amorphous In-Zn oxide (In:Zn = 1:2), O atom (bonded to 4 Zn; 3.49 Å from the defect) at an O vacancy holding one H (charge +1; as H on metal; the missing O was bonded to 1 In and 3 Zn; nearest metals Zn at 1.9 Å, Zn at 1.9 Å, In at 2.4 Å, Zn at 2.8 Å and In at 3.0 Å)
functional: DFT-r2SCAN
remark: such values missed their lab check; a learned potential made the glass; includes a lasting rearrangement of the glass
quadrupole coupling C_Q of ¹⁷O: -1.61 MHz
field-gradient asymmetry η: 0.51

a-InZnO (In:Zn = 5:1), O atom (bonded to 3 In and 2 Zn; 3.41 Å from the defect) at interstitial H (charge +1; as a hydroxyl; nearest metals Zn at 2.4 Å, In at 2.7 Å, In at 2.8 Å, In at 3.0 Å and In at 3.5 Å)
functional: DFT-r2SCAN
remark: such values missed their lab check; a learned potential made the glass
quadrupole coupling C_Q of ¹⁷O: 1.77 MHz
field-gradient asymmetry η: 0.35

amorphous oxide with a metal composition of In:Ga:Zn = 3:2:1, O atom (neighbours Ga at 1.97 Å (which has 4 O), Zn at 1.99 Å (4 O), In at 2.18 Å (5 O), In at 2.22 Å (6 O); 2.63 Å from the defect) at an O vacancy holding one H (charge +1; as H on metal; the missing O was bonded to 1 In, 1 Ga and 1 Zn; nearest metals Ga at 1.7 Å, In at 2.0 Å, Zn at 3.2 Å, Ga at 3.2 Å and In at 3.7 Å)
functional: LAK on r²SCAN geometries
remark: such values missed their lab check; a learned potential made the glass; includes a lasting rearrangement of the glass
quadrupole coupling C_Q of ¹⁷O: 1.82 MHz
field-gradient asymmetry η: 0.61

a-GaZnO (Ga:Zn = 1:1), O atom (bonded to 2 Ga and 1 Zn; 3.54 Å from the defect) at an O vacancy with one H 2.5 Å away (charge -1; as H on metal; the missing O was bonded to 1 Ga and 2 Zn; the metals nearest to the vacant site are Ga at 1.6 Å, Zn at 1.7 Å, Zn at 2.2 Å, Ga at 2.9 Å and Ga at 3.3 Å)
functional: DFT-r2SCAN
remark: such values missed their lab check; a learned potential made the glass; metals trap two of the electrons
quadrupole coupling C_Q of ¹⁷O: 3.98 MHz
field-gradient asymmetry η: 0.32

amorphous oxide with a metal composition of In:Ga:Zn = 1:1:4, O atom (bonded to 2 In and 2 Zn; 3.41 Å from the defect) (the lower in coupling of 2 such) at an O vacancy (charge +2; the missing O was bonded to 1 In, 1 Ga and 2 Zn; nearest metals Zn at 2.6 Å, In at 2.6 Å, Ga at 2.7 Å, Zn at 2.8 Å and Ga at 3.2 Å)
functional: DFT-r2SCAN
remark: such values missed their lab check; a learned potential made the glass
quadrupole coupling C_Q of ¹⁷O: -3.01 MHz
field-gradient asymmetry η: 0.64

amorphous oxide with a metal composition of In:Ga:Zn = 2:1:2, O atom (bonded to 2 In and 2 Zn at 1.97 to 2.30 Å), defect-free, quenched sample 5
functional: DFT-r2SCAN
remark: such values missed their lab check; a learned potential made the glass
quadrupole coupling C_Q of ¹⁷O: -1.51 MHz
field-gradient asymmetry η: 0.43

a-GaZnO (Ga:Zn = 1:5), O atom (bonded to 3 Ga at 1.87 to 1.92 Å), defect-free, quenched sample 7
functional: HSE06 on r²SCAN geometries
remark: such values missed their lab check; a learned potential made the glass
quadrupole coupling C_Q of ¹⁷O: 4.52 MHz

amorphous oxide with a metal composition of In:Ga:Zn = 1:3:6, O atom (bonded to 1 In, 1 Ga and 1 Zn; 2.86 Å from the defect) at an O vacancy holding one H (charge -1; as H on metal; the missing O was bonded to 4 Zn; nearest metals Zn at 1.6 Å, Zn at 1.8 Å, Zn at 1.8 Å, Zn at 2.3 Å and Zn at 3.1 Å)
functional: HSE06 on r²SCAN geometries
remark: such values missed their lab check; a learned potential made the glass; metals trap two of the electrons, and in HSE06 such forms are almost never as stable as charge +1
quadrupole coupling C_Q of ¹⁷O: 5.79 MHz

a-InGaO (In:Ga = 1:5), O atom (bonded to 1 In and 2 Ga; 2.31 Å from the defect) at an O vacancy holding two H (charge 0; as two H on metals; the missing O was bonded to 1 In and 2 Ga; nearest metals Ga at 1.6 Å, Ga at 2.1 Å, In at 2.4 Å, Ga at 3.2 Å and Ga at 3.6 Å)
functional: LAK on r²SCAN geometries
remark: such values missed their lab check; a learned potential made the glass
quadrupole coupling C_Q of ¹⁷O: 4.52 MHz

amorphous oxide with a metal composition of In:Ga:Zn = 1:4:1, O atom (bonded to 3 Ga; to 1 In and 2 Ga without the defect; 1.63 Å from the defect) at an O vacancy (charge +2; the missing O was bonded to 3 Ga; nearest metals Ga at 1.7 Å, Ga at 2.3 Å, Ga at 2.3 Å, Ga at 3.4 Å and Ga at 3.6 Å)
functional: LAK on r²SCAN geometries
remark: such values missed their lab check; a learned potential made the glass
quadrupole coupling C_Q of ¹⁷O: 5.77 MHz

amorphous oxide with a metal composition of In:Ga:Zn = 2:3:1, O atom (bonded to 1 In, 1 Ga and 1 Zn at 1.82 to 2.09 Å), defect-free, quenched sample 5
functional: DFT-r2SCAN
remark: such values missed their lab check; a learned potential made the glass
quadrupole coupling C_Q of ¹⁷O: 5.36 MHz
field-gradient asymmetry η: 0.67

a-InZnO (In:Zn = 1:1), O atom (bonded to 2 In and 2 Zn; 3.53 Å from the defect) at an O vacancy holding one H (charge +1; as H on metal; the missing O was bonded to 1 In and 3 Zn; nearest metals In at 1.8 Å, Zn at 2.1 Å, Zn at 2.3 Å, Zn at 3.1 Å and Zn at 3.3 Å)
functional: HSE06 on r²SCAN geometries
remark: such values missed their lab check; a learned potential made the glass; includes a lasting rearrangement of the glass
quadrupole coupling C_Q of ¹⁷O: -3.83 MHz

amorphous oxide with a metal composition of In:Ga:Zn = 2:1:3, O atom (bonded to 3 In and 1 Zn; 2.84 Å from the defect) at an O vacancy holding one H (charge -1; as H on metal; the missing O was bonded to 2 In and 2 Zn; nearest metals In at 2.2 Å, In at 2.3 Å, Zn at 2.4 Å, Ga at 2.9 Å and Zn at 3.0 Å)
functional: DFT-r2SCAN
remark: such values missed their lab check; a learned potential made the glass; it may ionize in a larger cell; metals trap two of the electrons, and in HSE06 such forms are almost never as stable as charge +1
quadrupole coupling C_Q of ¹⁷O: -2.07 MHz
field-gradient asymmetry η: 0.81

a-InGaO (In:Ga = 2:1), O atom (bonded to 1 In and 2 Ga; 3.96 Å from the defect) at interstitial H (charge +1; as a hydroxyl; nearest metals Ga at 2.6 Å, In at 2.7 Å, In at 2.8 Å, In at 2.8 Å and Ga at 3.1 Å)
functional: LAK on r²SCAN geometries
remark: such values missed their lab check; a learned potential made the glass
quadrupole coupling C_Q of ¹⁷O: 2.92 MHz

amorphous oxide with a metal composition of In:Ga:Zn = 3:1:1, O atom (bonded to 1 In and 2 Ga at 1.81 to 2.17 Å), defect-free, quenched sample 7
functional: HSE06 on r²SCAN geometries
remark: such values missed their lab check; a learned potential made the glass
quadrupole coupling C_Q of ¹⁷O: 5.07 MHz

a-InZnO (In:Zn = 1:3), O atom (bonded to 2 In and 2 Zn; 3.85 Å from the defect) at an O vacancy holding two H (charge 0; as two H on metals; the missing O was bonded to 3 In and 1 Zn; nearest metals In at 1.7 Å, Zn at 2.3 Å, In at 2.4 Å, In at 2.7 Å and In at 3.6 Å)
functional: HSE06 on r²SCAN geometries
remark: such values missed their lab check; a learned potential made the glass; the sign means little, as η is near 1
quadrupole coupling C_Q of ¹⁷O: 1.75 MHz